At the PBEsol level, the uranium ruthenium carbide U2RuC2 in #139 shows a unit-cell edge length a of 3.398 Å and a c-axis lattice parameter of 12.31 Å. Experimentally, U2RuC2 (I4/mmm) has c = 12.57 Å (filled MoSi2 type).

At the r2SCAN level, the lithium aluminum lead oxide LiAlPb2O6 in #146 shows a unit-cell edge length a of 5.293 Å and a c-axis lattice parameter of 14.16 Å.